Computed values

crystal & space group & system & theory & remark & result \\
\hline
Co2Si & P63/mmc, No. 194 & - & LAK & - & D(E) averaged from about 0.2 eV below to about 0.2 eV above E_F 0.684 states/eV per atom \\
Bi4CoFe4 & I4/m, No. 87 & - & LDA & - & D(E) averaged from about 0.2 eV below to about 0.2 eV above E_F 0.871 states/eV per atom; spin polarization near E_F -39.03 %; largest single-site spin moment (m_max) 2.481 Bohr magnetons \\
CuGeSe2 & R-3m & - & r²SCAN & - & D(E) averaged from about 0.2 eV below to about 0.2 eV above E_F 0.538 states/eV per atom \\
Ni2Li7 & P-31m, No. 162 & fixed Li7Au2 cell & LDA & - & D(E) averaged from about 0.2 eV below to about 0.2 eV above E_F 0.632 states/eV per atom \\
PtCePO & P4/nmm, No. 129 & under 4 GPa pressure & GGA-PBEsol & doubtful: the average over energy may be far from the value at the Fermi level itself, and can even change the other way & D(E) averaged from about 0.2 eV below to about 0.2 eV above E_F 1.094 states/eV per atom \\
Cu4Zn3 & Immm & at 5 GPa & r²SCAN & - & D(E) averaged from about 0.2 eV below to about 0.2 eV above E_F 0.252 states/eV per atom \\
NiPd4Co3 & Pmm2, No. 25 & uniaxial strain ε = -1% along [010] & r²SCAN & - & D(E) averaged from about 0.2 eV below to about 0.2 eV above E_F 0.865 states/eV per atom; spin polarization near E_F -71.54 %; largest single-site spin moment (m_max) 2.163 Bohr magnetons \\
AlPtPdHf & F-43m, No. 216 & - & SCAN & - & D(E) averaged from about 0.2 eV below to about 0.2 eV above E_F 0.484 states/eV per atom; mean Fermi speed 5.592 10⁵ m/s \\
Sn2CoLa6 & P-62m, No. 189 & +1.5% isotropic strain within the (0001) plane & r²SCAN & - & D(E) averaged from about 0.2 eV below to about 0.2 eV above E_F 1.275 states/eV per atom; strain energy 3.315 meV/atom; average in-plane stress (tensile positive) 1.120 GPa \\
TaBa2O4 & I4/mmm, No. 139 & uniaxial strain ε = +1.6% along [001] & r²SCAN & - & D(E) averaged from about 0.2 eV below to about 0.2 eV above E_F 0.315 states/eV per atom; strain energy 2.217 meV/atom; uniaxial stress (tension positive) 2.488 GPa \\
CuCo2Hf2 & P4/mbm, No. 127 & fixed Hf2Co2Au cell & GGA-PBEsol & - & D(E) averaged from about 0.2 eV below to about 0.2 eV above E_F 0.963 states/eV per atom; G_Hill 44.51 GPa; E_VRH 120.6 GPa; elastic constant C11 174.3 GPa; elastic constant C12 105.5 GPa; elastic constant C13 126.5 GPa \\
RhRu3 & Pmm2, No. 25 & fixed Ru3Co cell & GGA-PBEsol & - & D(E) averaged from about 0.2 eV below to about 0.2 eV above E_F 0.788 states/eV per atom; mean Fermi speed 5.595 10⁵ m/s \\
TaV2N3 & R32 & - & HSE & - & D(E) averaged from about 0.2 eV below to about 0.2 eV above E_F 0.041 states/eV per atom; G_Hill 270.0 GPa; E_VRH 651.7 GPa; elastic constant C11 675.1 GPa; elastic constant C12 229.8 GPa; elastic constant C13 141.2 GPa \\
IrRhGa4 & P4/mmm & - & r²SCAN & - & D(E) averaged from about 0.2 eV below to about 0.2 eV above E_F 0.446 states/eV per atom \\
CuV5C2 & Immm, No. 71 & - & vdW-DF-cx & - & D(E) averaged from about 0.2 eV below to about 0.2 eV above E_F 0.725 states/eV per atom \\
IrCuMo4WTa & Pmm2, No. 25 & +3% isotropic strain within the (010) plane & HSE & doubtful: the average over energy may be far from the value at the Fermi level itself, and can even change the other way & D(E) averaged from about 0.2 eV below to about 0.2 eV above E_F 0.600 states/eV per atom \\